Calculated properties

1. C at the Ir(111)/TiN(111) coincidence interface with N-terminated TiN, area per solute 1.02 nm², supercell with 16:13 surface cells, rotation angle 13.9°, in-plane strains in TiN of 0.8% and 0.8%: DFT (r2SCAN) (remark: not checked against measurements; an idealized interface, with no sites tried inside the TiN) E<sub>seg</sub>^FS, interstitial solute from bulk Ir to the Ir fracture surface (negative = bound) -2.68 eV
2. C at the fcc Ir Σ5 (210)[001] symmetric tilt GB, solute coverage of one atom per 0.83 nm²: DFT (r2SCAN) (remark: not checked against measurements; the fracture surfaces are metastable) free-surface segregation energy, ΔE<sub>seg</sub>^FS, relative to interstitial solute in bulk Ir, for the lowest-energy site on either fracture surface (negative = segregation favored) -2.98 eV
3. B segregated to the Ir(111)/Ru(0001) coherent interface, area per solute 0.77 nm², surface cell ratio 1:1, relative rotation 0°, residual Ru strain 0.5% / 0.5%: DFT (r2SCAN) (remark: not checked against measurements; an idealized interface, with no sites tried inside the Ru; the conductor would break within itself first) E<sub>seg</sub>^FS, interstitial solute from bulk Ir to the Ir fracture surface (negative = bound) -1.34 eV
4. H at the Ir(111)/TaN(0001) coincidence interface with Ta-terminated WC-type TaN, area per solute 1.02 nm², supercell with 16:13 surface cells, rotation angle 13.9°, in-plane strains in TaN of 2.7% and 2.7%: DFT (r2SCAN) (remark: not checked against measurements; an idealized interface, with no sites tried inside the TaN; the host has moments that may be an artifact; the conductor would break within itself first) surface segregation energy of an interstitial solute from bulk Ir onto the TaN fracture surface (< 0 when bound) -2.57 eV